Calculated properties

GGA-PBE run on AlGaInN5Sc2 in Cm, monoclinic finished: shortest Ga–neighbor distance in the first coordination shell = 2.040 Å, first-shell Ga bond distance (max.) = 2.127 Å
GGA-PBEsol run on B4Cr3Ga in Pmmm, orthorhombic (remark: doubtful) finished: shortest Ga–neighbor distance in the first coordination shell = 2.249 Å, first-shell Ga bond distance (max.) = 2.249 Å
GGA-PBEsol run on GaInO6Sc2 in Cm, monoclinic finished: shortest Ga–neighbor distance in the first coordination shell = 1.883 Å, first-shell Ga bond distance (max.) = 2.306 Å
LDA run on Fe2GaAs in P21 finished: shortest Ga–neighbor distance in the first coordination shell = 2.358 Å, first-shell Ga bond distance (max.) = 2.862 Å
GGA-PBEsol run on In2AlGaO6 in Cm finished: shortest Ga–neighbor distance in the first coordination shell = 1.830 Å, first-shell Ga bond distance (max.) = 1.921 Å
GGA-PBEsol run on Al2AsGa2P3 in Pm, monoclinic finished: shortest Ga–neighbor distance in the first coordination shell = 2.353 Å, first-shell Ga bond distance (max.) = 2.428 Å